Crystal	Space group	System	Method	Result
Ir3MnLa2	#166	Pt-on-Ir substitution (Pt_Ir), 1 in 12	r2SCAN+rVV10	electronic density of states near the Fermi level (within about 0.4 eV) 0.642 states/eV per atom; spin polarisation of the electronic states near the Fermi level -5.92 %; cell spin magnetic moment 14.01 μB; largest single-site spin moment (m_max) 3.709 μB
AlWTa2	#123	Zn-on-Al substitution (Zn_Al), 1 in 8	PBEsol	electronic density of states near the Fermi level (within about 0.4 eV) 0.577 states/eV per atom
Pt3S3Te2Se	#8	-	r2SCAN+D3(BJ)	electronic density of states near the Fermi level (within about 0.4 eV) 0.182 states/eV per atom; shear modulus (VRH average) 33.53 GPa; VRH Young's modulus 82.35 GPa; energy of mixing ΔE_mix (reference states: PtSSe and PtSTe, both in space group Cm) -6.564 meV per atom; Poisson's ratio (Voigt–Reuss–Hill average) 0.228
PtTaSe3Te	#8	Nb-on-Ta substitution (Nb_Ta), 16.7% Nb	rVV10	electronic density of states near the Fermi level (within about 0.4 eV) 0.510 states/eV per atom
Ta2SiGe3	#38	-	LDA	electronic density of states near the Fermi level (within about 0.4 eV) 0.288 states/eV per atom
cubic ReO3	Pm-3m	P substituting for O, 1 in 24	HSE06	electronic density of states near the Fermi level (within about 0.4 eV) 0.208 states/eV per atom
Sb2AsTeSe	#12	-	vdW-DF2	electronic density of states near the Fermi level (within about 0.4 eV) 0.188 states/eV per atom
WRuNi2	I-4m2	Fe substituting for Ru, 1 in 8	vdW-DF2	electronic density of states near the Fermi level (within about 0.4 eV) 0.979 states/eV per atom; spin polarisation of the electronic states near the Fermi level -3.50 %; cell spin magnetic moment 0.951 μB; largest single-site spin moment (m_max) 1.129 μB
AlB2-type ZrB2	#191	Sb-on-Zr substitution (Sb_Zr), 1 in 8	BLYP	electronic density of states near the Fermi level (within about 0.4 eV) 0.164 states/eV per atom
CuPt-type AgPd	-	-	LDA	electronic density of states near the Fermi level (within about 0.4 eV) 0.513 states/eV per atom
WTi	#59	-	r2SCAN	electronic density of states near the Fermi level (within about 0.4 eV) 1.122 states/eV per atom
Ga6PtSr	#123	neutral Pt-on-Ga antisite (Pt_Ga) (5-fold site), 32-atom cell	r2SCAN	electronic density of states near the Fermi level (within about 0.4 eV) 0.313 states/eV per atom